DFT results

Q: What does MS-B86bl give for monoclinic Pb7Sn3 in C2/m (biaxially strained by +2% in the (001) plane)?
A: The density of states within about 0.2 eV of the Fermi level is 0.488 states/eV per atom.

Task: estimate the DFT (r2SCAN) result for BaPt2Zn2 in I4/mmm (at 3 GPa).
Answer: density of states within about 0.2 eV of the Fermi level 0.341 states/eV per atom

Q: What does DFT-PBEsol give for RbCu4S3 in P4/mmm (on the lattice of KCu4S3)?
A: The density of states within about 0.2 eV of the Fermi level is 0.470 states/eV per atom.

Task: estimate the DFT (r2SCAN) result for tetragonal Ba2IrO4 in I4/mmm (biaxially strained by -0.5% in the (110) plane).
Answer: density of states within about 0.2 eV of the Fermi level 0.501 states/eV per atom, energy relative to the unstrained cell 0.519 meV/atom and mean in-plane stress, positive in tension -1.120 GPa

Q: What does hybrid DFT (HSE06) give for rhombohedral Nb2Ta5 in R-3m?
A: The density of states within about 0.2 eV of the Fermi level is 1.031 states/eV per atom.

Task: estimate the HISS+SOC result for WPt2Cu in P4/mmm.
Answer: density of states within about 0.2 eV of the Fermi level 0.278 states/eV per atom, mean Fermi velocity 7.435 10⁵ m/s, shear modulus (Hill average) 123.1 GPa, Young's modulus (Hill average) 316.9 GPa, elastic constant C11 467.9 GPa and elastic constant C12 120.1 GPa

Q: What does WC give for tetragonal B2HfIr2 in I4/mmm?
A: The density of states within about 0.2 eV of the Fermi level is 0.249 states/eV per atom.

Task: estimate the DFT (r2SCAN) result for Hf2Rh in I4/mcm.
Answer: density of states within about 0.2 eV of the Fermi level 1.120 states/eV per atom, Drude plasma energy (mean over directions) 3.622 eV, Drude plasma energy (in the basal plane) 3.648 eV, Drude plasma energy (along c) 3.569 eV, resistivity times mean free path, ρλ (mean over directions) 12.00 10⁻¹⁶ Ω m² and resistivity times mean free path, ρλ (in the basal plane) 11.24 10⁻¹⁶ Ω m²

Task: estimate the HSE06+D3(BJ) result for trigonal S2Se4Ti3 in P3m1 (biaxially strained by -0.5% in the (0001) plane).
Answer: density of states within about 0.2 eV of the Fermi level 0.124 states/eV per atom, energy relative to the unstrained cell 0.560 meV/atom and mean in-plane stress, positive in tension -0.852 GPa

Task: estimate the LAK result for trigonal STi2 in P-3m1.
Answer: density of states within about 0.2 eV of the Fermi level 0.396 states/eV per atom and mean Fermi velocity 2.602 10⁵ m/s

Task: estimate the DFT-PBEsol result for hexagonal Mo2NiRu3 in P-6m2 (sheared by +2.25% between the [11-20] and [1-100] axes).
Answer: density of states within about 0.2 eV of the Fermi level 1.158 states/eV per atom, spin polarisation near the Fermi level -8.41 %, largest spin moment on one atom 0.202 μB, energy relative to the unstrained cell 2.536 meV/atom and shear stress 2.584 GPa

Task: estimate the MS2 result for trigonal NiPS in P3m1.
Answer: density of states within about 0.2 eV of the Fermi level 0.342 states/eV per atom and mean Fermi velocity 6.704 10⁵ m/s

Q: What does MS-B86bl give for orthorhombic Al5In in Pmmm (remark: doubtful)?
A: The density of states within about 0.2 eV of the Fermi level is 0.382 states/eV per atom.

Q: What does optB88-vdW give for rhombohedral AlSr in R-3m?
A: The density of states within about 0.2 eV of the Fermi level is 0.615 states/eV per atom and the mean Fermi velocity is 3.114 10⁵ m/s.

Task: estimate the DFT (LDA) result for Al2B3N4Sb in Imm2.
Answer: density of states within about 0.2 eV of the Fermi level 0.140 states/eV per atom

Task: estimate the WC result for BaRu2BP in I4mm.
Answer: density of states within about 0.2 eV of the Fermi level 0.234 states/eV per atom

Task: estimate the WC result for tetragonal ordered Cd0.5Mg0.5Te in P4/mmm.
Answer: density of states within about 0.2 eV of the Fermi level 0.336 states/eV per atom and mean Fermi velocity 3.947 10⁵ m/s

Q: What does MS0 give for cubic AlCuIr2 in Fm-3m?
A: The density of states within about 0.2 eV of the Fermi level is 0.952 states/eV per atom and the mean Fermi velocity is 3.808 10⁵ m/s.

Task: estimate the N12 result for tetragonal P3Y2Zr in I4/mmm.
Answer: density of states within about 0.2 eV of the Fermi level 0.249 states/eV per atom

Task: estimate the DFT-PBEsol result for orthorhombic AlLaZn in Imm2 (biaxially strained by +1% in the (001) plane).
Answer: density of states within about 0.2 eV of the Fermi level 0.474 states/eV per atom, energy relative to the unstrained cell 1.428 meV/atom and mean in-plane stress, positive in tension 1.108 GPa

Q: What does DFT (LDA) give for trigonal Mo2N5TaW2 in P3m1?
A: The density of states within about 0.2 eV of the Fermi level is 0.426 states/eV per atom.

Q: What does MS2 give for hexagonal Cd5Pt in P-62m (at the lattice parameters of PtAg5)?
A: The density of states within about 0.2 eV of the Fermi level is 0.262 states/eV per atom.

Q: What does r2SCAN-L give for triclinic ordered CsNbTe0.5S0.5Se2 in P1?
A: The density of states within about 0.2 eV of the Fermi level is 0.283 states/eV per atom.

Q: What does hybrid DFT (HSE06) give for monoclinic OP2Zr2 in C2/m (biaxially strained by -1% in the (100) plane)?
A: The density of states within about 0.2 eV of the Fermi level is 0.109 states/eV per atom, the energy relative to the unstrained cell is 2.703 meV/atom and the mean in-plane stress, positive in tension is -2.356 GPa.